Simulation summary

LDA gives Ag2SiTeO6 [R3] ((0001)-plane biaxial strain: +2.4%) a (0001) out-of-plane strain of -2.558 %.

PBE predicts that GaAlAsSb [R3m] (+0.8% biaxial strain in the (0001) plane) has a (0001) out-of-plane strain of -0.359 %.

PBEsol predicts that Sc2AgTiN4 [P-6m2] ((0001)-plane biaxial strain: -1%) has a (0001) out-of-plane strain of 0.762 %.

PBEsol predicts that Ag2Cu2Al [R3m] (+1.6% biaxial strain in the (0001) plane) has a (0001) out-of-plane strain of -1.282 %.